[r2SCAN] Al2Cu (P-3m1), (11-20) surface, 4.3 Å film (remark: doubtful): work function Φ = 4.25 eV
[PBEsol] ZrWC2 (P-6m2), (11-20) surface plane, 4.6 Å thick film: work function Φ = 3.66 eV